Calculated properties

According to scalar-relativistic r2SCAN, the Os–Tl pair (neutral atoms, isolated) (lowest state found, impact parameter b = 0, vs. Ecm) (remark: not checked against measurements; lacks spin-orbit coupling, which matters here) has a minimum interatomic separation R_min in a collision at 1 eV of 2.085 Å, a minimum interatomic separation R_min in a collision at 3 eV of 1.991 Å, a minimum interatomic separation R_min in a collision at 10 eV of 1.803 Å, a minimum interatomic separation R_min in a collision at 30 eV of 1.570 Å and a minimum interatomic separation R_min in a collision at 100 eV of 1.288 Å.
According to scalar-relativistic MP2, the Os–Ir pair (neutral atoms, isolated) (lowest state found, impact parameter b = 0, vs. Ecm) (remark: not checked against measurements; lacks spin-orbit coupling, which matters here; far from CCSD(T), as second order isn't enough) has a minimum interatomic separation R_min in a collision at 1 eV of 1.705 Å, a minimum interatomic separation R_min in a collision at 3 eV of 1.668 Å and a minimum interatomic separation R_min in a collision at 10 eV of 1.576 Å.